With LAK + a wind-force scattering model, we obtain for the jump of one solute W atom into a neighboring Ru vacancy in Ru (P63/mmc) (2.7 Å jump with fractional vector 1, 1, 0) (remark: the same calculation in r2SCAN missed its lab check; its sign is often wrong in transition metals) an electromigration wind-force coefficient K, Z*_wind × ρ, with j parallel to the jump vector (negative = force in the direction of electron flow) of 160 uOhm cm.

Calculations on the vacancy-mediated Zr self-diffusion jump in AlZr (Cmcm, orthorhombic) (jump distance 4.08 Å, fractional displacement (0, 0.32, 0.5)) with PBEsol + a wind-force scattering model (remark: the same calculation in r2SCAN missed its lab check; its sign is often wrong in transition metals) yield an electromigration wind-force coefficient K, Z*_wind × ρ, with j parallel to the jump vector (negative = force in the direction of electron flow) of -171 uOhm cm.

Calculations on the hop of a single Cr impurity into an adjacent W vacancy in tungsten (Im3̄m, cubic) (jump distance 2.74 Å, fractional displacement (0.5, 0.5, 0.5)) with r2SCAN + a wind-force scattering model (remark: this method missed its lab check; the functionals differ widely; its sign is often wrong in transition metals) yield an electromigration wind-force coefficient K, Z*_wind × ρ, with j parallel to the jump vector (negative = force in the direction of electron flow) of -272 uOhm cm.

With RPBE + a wind-force scattering model, we obtain for the jump of one host Si atom into a neighboring Si vacancy in LuSi (Cmcm) (2.47 Å jump with fractional vector 0, 0.16, -0.5) (remark: the same calculation in r2SCAN missed its lab check; its sign is often wrong in transition metals) an electromigration wind-force coefficient K, Z*_wind × ρ, with j parallel to the jump vector (negative = force in the direction of electron flow) of 52 uOhm cm.

Calculations on the jump of one solute Ta atom into a neighboring Ir vacancy in Ir (Fm-3m) (2.72 Å jump with fractional vector 0, 0.5, 0.5) with r2SCAN + a wind-force scattering model (remark: this method missed its lab check; its sign is often wrong in transition metals) yield an electromigration wind-force coefficient K, Z*_wind × ρ, with j parallel to the jump vector (negative = force in the direction of electron flow) of 120 uOhm cm.

Calculations on the jump of one host Si atom into a neighboring Si vacancy in Mo5Si3 (I4/mcm) (3.33 Å jump with fractional vector 0.17, -0.17, -0.5, from the 8h Si site to an equivalent one) with LAK + a wind-force scattering model (remark: the same calculation in r2SCAN missed its lab check; the calculated sign isn't robust; its sign is often wrong in transition metals) yield an electromigration wind-force coefficient K, Z*_wind × ρ, with j parallel to the jump vector (negative = force in the direction of electron flow) of 1 uOhm cm.

With LAK + a wind-force scattering model, we obtain for the hop of a single Hf impurity into an adjacent Ta vacancy in tantalum (Im3̄m, cubic) (jump distance 2.86 Å, fractional displacement (0.5, 0.5, 0.5)) (remark: the same calculation in r2SCAN missed its lab check; its sign is often wrong in transition metals) an electromigration wind-force coefficient K, Z*_wind × ρ, with j parallel to the jump vector (negative = force in the direction of electron flow) of 35 uOhm cm.

With r2SCAN + a wind-force scattering model, we obtain for the vacancy-mediated Al self-diffusion jump in AlCu (C2/m, monoclinic) (Al(2d) → Al(4i), d = 2.87 Å, Δr = (0.16, -0.5, -0.04) in fractional coordinates, final site with shortest bond to Cu of 2.43 Å, monoclinic angle β = 125°) (remark: this method missed its lab check) an electromigration wind-force coefficient K, Z*_wind × ρ, with j parallel to the jump vector (negative = force in the direction of electron flow) of -82 uOhm cm.

With r2SCAN + a wind-force scattering model, we obtain for the jump of one solute Hf atom into a neighboring Al vacancy in Al (Fm-3m) (2.83 Å jump with fractional vector 0, 0.5, 0.5) (remark: this method missed its lab check) an electromigration wind-force coefficient K, Z*_wind × ρ, with j parallel to the jump vector (negative = force in the direction of electron flow) of -642 uOhm cm.

Calculations on the hop of a single Sb impurity into an adjacent Ag vacancy in silver (Fm3̄m, cubic) (jump distance 2.9 Å, fractional displacement (0, 0.5, 0.5)) with PBEsol + a wind-force scattering model (remark: the same calculation in r2SCAN missed its lab check) yield an electromigration wind-force coefficient K, Z*_wind × ρ, with j parallel to the jump vector (negative = force in the direction of electron flow) of -532 uOhm cm.

With PBEsol + a wind-force scattering model, we obtain for the vacancy-mediated Si self-diffusion jump in pentatungsten trisilicide (I4/mcm, tetragonal) (Si(4a) → Si(8h) jump, distance 3.79 Å, fractional displacement (0.33, -0.17, -0.25)) (remark: the same calculation in r2SCAN missed its lab check; its sign is often wrong in transition metals) an electromigration wind-force coefficient K, Z*_wind × ρ, with j parallel to the jump vector (negative = force in the direction of electron flow) of 94 uOhm cm.

Calculations on the vacancy-mediated Cu self-diffusion jump in Al₃Cu₂ (P3̄m1, trigonal) (jump distance 4.14 Å, fractional displacement (0.33, 0.67, -0.68)) with LAK + a wind-force scattering model (remark: the same calculation in r2SCAN missed its lab check; the jump passes through an intermediate minimum) yield an electromigration wind-force coefficient K, Z*_wind × ρ, with j parallel to the jump vector (negative = force in the direction of electron flow) of -82 uOhm cm.

Calculations on the vacancy-mediated Pt self-diffusion jump in Al₃Pt₂ (P3̄m1, trigonal) (jump distance 4.21 Å, fractional displacement (1, 1, 0)) with RPBE + a wind-force scattering model (remark: the same calculation in r2SCAN missed its lab check; its sign is often wrong in transition metals; the jump passes through an intermediate minimum) yield an electromigration wind-force coefficient K, Z*_wind × ρ, with j parallel to the jump vector (negative = force in the direction of electron flow) of -457 uOhm cm.

With PBEsol + a wind-force scattering model, we obtain for the hop of a single Ni impurity into an adjacent Mo vacancy in molybdenum (Im3̄m, cubic) (jump distance 2.73 Å, fractional displacement (0.5, 0.5, 0.5)) (remark: the same calculation in r2SCAN missed its lab check; its sign is often wrong in transition metals) an electromigration wind-force coefficient K, Z*_wind × ρ, with j parallel to the jump vector (negative = force in the direction of electron flow) of -124 uOhm cm.

With PBEsol + a wind-force scattering model, we obtain for the vacancy-mediated Al self-diffusion jump in AlAu (P2₁/m, monoclinic) (jump between equivalent 2e Al sites (nearest neighbor Au at 2.59 Å), distance 2.94 Å, vector (-0.11, -0.5, 0.36) in fractional coordinates, β = 92°) (remark: the same calculation in r2SCAN missed its lab check) an electromigration wind-force coefficient K, Z*_wind × ρ, with j parallel to the jump vector (negative = force in the direction of electron flow) of -55 uOhm cm.

Calculations on the vacancy-mediated Lu self-diffusion jump in LuAl₂ (Fd3̄m, cubic) (jump distance 3.34 Å, fractional displacement (0.25, 0.25, 0.25)) with PBEsol + a wind-force scattering model (remark: the same calculation in r2SCAN missed its lab check; its sign is often wrong in transition metals) yield an electromigration wind-force coefficient K, Z*_wind × ρ, with j parallel to the jump vector (negative = force in the direction of electron flow) of -285 uOhm cm.

With RPBE + a wind-force scattering model, we obtain for the hop of a single Co impurity into an adjacent Cu vacancy in copper (Fm3̄m, cubic) (jump distance 2.53 Å, fractional displacement (0, 0.5, 0.5)) (remark: the same calculation in r2SCAN missed its lab check; the saddle point is unconfirmed; rough, as its electronic state may switch along the path; the functionals differ widely) an electromigration wind-force coefficient K, Z*_wind × ρ, with j parallel to the jump vector (negative = force in the direction of electron flow) of -256 uOhm cm.

With r2SCAN + a wind-force scattering model, we obtain for the vacancy-mediated Cu self-diffusion jump in AlCu₃ (Pmmn, orthorhombic) (hop between symmetry-related 4e Cu sites 2.56 Å apart, Δr = (0, 0.5, 0) in crystal coordinates, a < b setting) (remark: this method missed its lab check) an electromigration wind-force coefficient K, Z*_wind × ρ, with j parallel to the jump vector (negative = force in the direction of electron flow) of -124 uOhm cm.

Calculations on the hop of a single Ge impurity into an adjacent Rh vacancy in rhodium (Fm3̄m, cubic) (jump distance 2.69 Å, fractional displacement (0, 0.5, 0.5)) with r2SCAN + a wind-force scattering model (remark: this method missed its lab check; its sign is often wrong in transition metals) yield an electromigration wind-force coefficient K, Z*_wind × ρ, with j parallel to the jump vector (negative = force in the direction of electron flow) of 59 uOhm cm.

With LAK + a wind-force scattering model, we obtain for the jump of one host Nb atom into a neighboring Nb vacancy in Al3Nb (I4/mmm) (3.83 Å jump with fractional vector -1, 0, 0, D022 structure) (remark: the same calculation in r2SCAN missed its lab check; the scattering model may not suit this case; may be far off, as the crystal has few carriers; another atom leaves its site on the way; its sign is often wrong in transition metals) an electromigration wind-force coefficient K, Z*_wind × ρ, with j parallel to the jump vector (negative = force in the direction of electron flow) of -448 uOhm cm.

Calculations on the jump of one host Si atom into a neighboring Si vacancy in IrSi (Pnma) (3.62 Å jump with fractional vector -0.5, 0, 0.37) with LAK + a wind-force scattering model (remark: the same calculation in r2SCAN missed its lab check; the crystal distorts easily, so it may depend on the cell; may depend on the cell's size; its sign is often wrong in transition metals) yield an electromigration wind-force coefficient K, Z*_wind × ρ, with j parallel to the jump vector (negative = force in the direction of electron flow) of 214 uOhm cm.

With RPBE + a wind-force scattering model, we obtain for the vacancy-mediated Ti self-diffusion jump in TiAl₂ (Cmmm, orthorhombic) (initial and final sites 2.99 Å apart, fractional Δr = (0.5, 0.19, 0), lattice parameter a smaller than b) (remark: the same calculation in r2SCAN missed its lab check; rough, as the atom's moment jumps along the path; not relaxed in its magnetic state; its sign is often wrong in transition metals) an electromigration wind-force coefficient K, Z*_wind × ρ, with j parallel to the jump vector (negative = force in the direction of electron flow) of -74 uOhm cm.

With LAK + a wind-force scattering model, we obtain for the vacancy-mediated Si self-diffusion jump in dihafnium silicide (I4/mcm, tetragonal) (jump distance 2.59 Å, fractional displacement (0, 0, -0.5)) (remark: the same calculation in r2SCAN missed its lab check; the scattering model may not suit this case; its sign is often wrong in transition metals) an electromigration wind-force coefficient K, Z*_wind × ρ, with j parallel to the jump vector (negative = force in the direction of electron flow) of 304 uOhm cm.

Calculations on the vacancy-mediated Zr self-diffusion jump in zirconium trialuminide (I4/mmm, tetragonal) (ZrAl3-type (D0_23), jump distance 4 Å, fractional displacement (0, -1, 0)) with LAK + a wind-force scattering model (remark: the same calculation in r2SCAN missed its lab check; may depend on the cell's size; the crystal distorts easily, so it may depend on the cell; another atom leaves its site on the way; its sign is often wrong in transition metals; the jump passes through an intermediate minimum) yield an electromigration wind-force coefficient K, Z*_wind × ρ, with j parallel to the jump vector (negative = force in the direction of electron flow) of -315 uOhm cm.

With r2SCAN + a wind-force scattering model, we obtain for the vacancy-mediated Al self-diffusion jump in AlHf (Cmcm, orthorhombic) (jump distance 4.27 Å, fractional displacement (0, 0, 1)) (remark: this method missed its lab check; another atom leaves its site on the way; its sign is often wrong in transition metals) an electromigration wind-force coefficient K, Z*_wind × ρ, with j parallel to the jump vector (negative = force in the direction of electron flow) of -78 uOhm cm.

Calculations on the vacancy-mediated Al self-diffusion jump in ScAl₂ (Fd3̄m, cubic) (jump distance 2.67 Å, fractional displacement (0, 0.25, 0.25)) with RPBE + a wind-force scattering model (remark: the same calculation in r2SCAN missed its lab check; its sign is often wrong in transition metals) yield an electromigration wind-force coefficient K, Z*_wind × ρ, with j parallel to the jump vector (negative = force in the direction of electron flow) of -179 uOhm cm.

Calculations on the vacancy-mediated Al self-diffusion jump in copper dialuminide (I4/mcm, tetragonal) (jump distance 3.19 Å, fractional displacement (0.18, -0.5, 0)) with r2SCAN + a wind-force scattering model (remark: this method missed its lab check) yield an electromigration wind-force coefficient K, Z*_wind × ρ, with j parallel to the jump vector (negative = force in the direction of electron flow) of -133 uOhm cm.

Calculations on the hop of a single Ag impurity into an adjacent Au vacancy in gold (Fm3̄m, cubic) (jump distance 2.92 Å, fractional displacement (0, 0.5, 0.5)) with r2SCAN + a wind-force scattering model (remark: this method missed its lab check; the calculated sign isn't robust) yield an electromigration wind-force coefficient K, Z*_wind × ρ, with j parallel to the jump vector (negative = force in the direction of electron flow) of -14 uOhm cm.

With RPBE + a wind-force scattering model, we obtain for the hop of a single Sb impurity into an adjacent Nb vacancy in niobium (Im3̄m, cubic) (jump distance 2.86 Å, fractional displacement (0.5, 0.5, 0.5)) (remark: the same calculation in r2SCAN missed its lab check; its sign is often wrong in transition metals) an electromigration wind-force coefficient K, Z*_wind × ρ, with j parallel to the jump vector (negative = force in the direction of electron flow) of 96 uOhm cm.